Calculated properties

Ge(111), with one H on each top Ge atom, after replacing 4.8 H per nm² by F, 1.25 nm² cell
functional: HSE06//r2SCAN+rVV10
remark: r2SCAN+rVV10 missed its lab check on level shifts
shift of the vacuum level from the unmodified surface (against the potential deep in the slab): 1.95 eV

reaction Ni(iPr-amd)2* → Ni(CH3CH(CH3)NC(CH3)NC(CH3)CH3)(iPr-amd)* + H* on Al/Ni-terminated NiAl(110) precovered with 0.6 iPr-amd per nm², 1.64 nm² cell, iPr-amd: N,N'-diisopropylacetamidinate
functional: rev-vdW-DF2
remark: this method missed its lab check on clean surfaces' barriers; the layer rearranges into a higher form than its reference, and a lower one may exist
activation barrier from the adsorbed reactant: 1.35 eV

zinc-blende InAs (F-43m), La on In's site, neutral, 1e20 defects/cm³
functional: HSE06 (partly with r2SCAN force constants) + T-matrix and Boltzmann transport
remark: the same calculation in r2SCAN missed its lab check; from a small supercell, whose images affect the defect strongly
reduction of the lattice thermal conductivity at 300 K: 58 %
added thermal resistivity at 300 K: 51 m K/kW

amorphous oxide with a metal composition of In:Ga:Zn = 2:1:2, O atom (bonded to 2 In and 1 Ga at 1.83 to 2.22 Å), undefected host, quenched structure no. 5
functional: DFT-r2SCAN
remark: such values missed their lab check; a learned potential made the glass
quadrupole coupling C_Q of ¹⁷O: 4.85 MHz
field-gradient asymmetry η: 0.30

elementary step Al(CH3)I* → AlI* + CH3* on the Al-terminated D0₂₃-ZrAl3(110) slab
functional: rev-vdW-DF2
remark: this method puts whole depositions too far uphill
reaction energy (each species adsorbed separately): 0.37 eV

reaction of [Rh(NH3)3(H2O)3]³⁺ with NH3 in water to yield [Rh(NH3)4(H2O)2]³⁺ and H2O
functional: ωB97M-V/SMD//B3LYP-D4 with 12 explicit outer waters plus a DLPNO-CCSD(T) correction found without them
remark: the same calculation in ωB97M-V/SMD missed its lab check; the method's mean absolute error on like measurements is 2.3 log units
log10 of the binding constant at 25 °C: 10.8

IGZO (P2/m, #10), Mn_Ga defect, Ga and Zn ordered in rows, charge -1, spin 5/2, about Cs symmetry, nucleus: O with 1 Ga at 1.84 Å, 2 Zn at 1.94 to 2.19 Å and 1 Mn at 2.07 Å, 2.07 Å from the atom with the most spin, mean of 2 alike
functional: DFT-HSE06
isotropic ¹⁷O hyperfine coupling a: -7.63 MHz
axial ¹⁷O hyperfine coupling b (A∥ = a + 2b): -0.81 MHz
quadrupole coupling eQVzz/h of ¹⁷O: -3.52 MHz
field-gradient asymmetry η: 0.82
net spin on the atom (in its Voronoi cell): 0.065 electrons
net s spin on the atom (in its PAW sphere): 0.004 electrons

interstitial C near the interface of SiO2 on the polar faces of 4H-SiC (model 3), 5.0 Å into the amorphous SiO2 from interface 2, the C face, (000-1), of 4H-SiC against SiO2, bonded to 1 O + 1 Si at charge +2, bonded to 1 O + 2 Si at charge -2
functional: HISS
remark: one site in one model; a metastable level in HSE06; includes a wider rearrangement of the stack; not converged with the cell's size; the same calculation in HSE06 missed its lab check
transition level above valence band of 4H-SiC (+2/+1): 0.64 eV